First-principles data

a-InGaZnO$_{4}$ obtained at a quenching rate of 3 K ps⁻¹, Zn atom (neighbours O at 1.93, 1.99 and 2.00 Å; H at 1.66 Å; nearest metal Zn at 2.58 Å; 1.66 Å from the defect) at an O vacancy holding one H (charge -1; as H on metal; the missing O was bonded to 1 In, 1 Ga and 1 Zn; nearest metals In at 1.7 Å, Ga at 1.8 Å, Zn at 2.1 Å, Zn at 2.8 Å and Ga at 3.1 Å) by HSE06 ΔSCF on r2SCAN geometries (remark: not checked against measurements; a learned potential made the glass; metals trap two of the electrons, and in HSE06 such forms are almost never as stable as charge +1; without the cell's charged background, about 0.2 eV higher per unit of positive charge) → Zn 2p chemical shift in binding energy, referenced to the average of all Zn sites in the defect-free film 0.00 eV